With DFT (PBEsol), we obtain for ScAlP2 (space group P3m1) an E_f of -0.69 eV atom⁻¹. With HSE06 hybrid DFT, we obtain for the vanadium niobium oxide VNbO4 (space group Cmmm) a maximum local spin moment of 1.474 Bohr magnetons. Calculations on the zinc cadmium copper fluoride ZnCdCu2F8 (space group I422) with r2SCAN meta-GGA yield a calculated band gap of 1.99 eV. With r2SCAN meta-GGA, we obtain for the (110) face of hafnium titanium silicide HfTiSi4 (space group F222) (4.3 Å thick film) a DOS within ~0.2 eV of E_F of 0.386 states/eV per atom. With PW91, we obtain for the (100) rutile tungsten dioxide surface (space group P42/mnm) (12.5 Å thick film) a DOS within ~0.2 eV of E_F of 0.299 states/eV per atom. With SevenNet-0 (machine-learned potential), we obtain for a neutral platinum antisite on the antimony site (Pt_{Sb}) in manganese platinum antimonide MnPtSb (space group F-43m) (pure-element reservoirs, 24-atom supercell) an E_f of 1.25 eV. With r2SCAN meta-GGA, we obtain for the (010) face of titanium niobium nitride TiNb2N3 (space group Cmcm) (22.9 Å thick film) a DOS within ~0.2 eV of E_F of 0.400 states/eV per atom. Calculations on a two-dimensional (2D) nanosheet of Ge2SbAlSe5 (space group P3m1) (number of layers: 1) with DFT-LDA (remark: doubtful) yield an electron affinity χ of 5.01 eV. Calculations on the cadmium mercury zinc sulfide CdHgZn2S4 (space group P3m1) with HSE06 hybrid DFT yield a calculated widest DOS gap near the Fermi level E_F of 1.825 eV and a calculated E_gap (HOMO-LUMO) of 1.825 eV. Calculations on the (100) surface of Pd2InAs (space group Pmn21) (5.3 Å film) with PET-MAD-S 1.6 (machine-learned potential) yield a surface energy γ of 1.08 J m⁻². Calculations on a two-dimensional (2D) nanosheet of GeSb2Te4 (GST124) (space group R3m) (number of layers: 2) with r2SCAN meta-GGA (remark: doubtful) yield an electron affinity χ of 5.15 eV. Calculations on the (010) face of HfZrO4 (HZO) (space group P21/c) (9.8 Å thick film) with MACE-MPA-0 (machine-learned potential) yield a surface energy γ of 1.05 J m⁻². Calculations on the (110) face of Co-Cu-Al compound CoCuAl (space group I4mm) (4.0 Å thick film) with WC (remark: doubtful: it includes the strain energy of another functional's geometry) yield a surface energy γ of 2.06 J m⁻². With r2SCAN meta-GGA, we obtain for arsenic incorporated on the selenium sublattice (As_{Se}) in PbSnSSe (space group P3m1) (site fraction 1/9) a DOS within ~0.4 eV of E_F of 0.112 states/eV per atom. Calculations on a two-dimensional (2D) nanosheet of As4S3Se3 (space group Cm) (number of layers: 1) with PBE0@PBE (remark: doubtful) yield an electron affinity χ of 3.60 eV. Calculations on Ni substituting for Cd (site 2 of 3) in Mg2ZnCd3O6 (space group Cm) (1 in 6) with optB88-vdW yield a calculated E_gap (HOMO-LUMO) of 0.000 eV.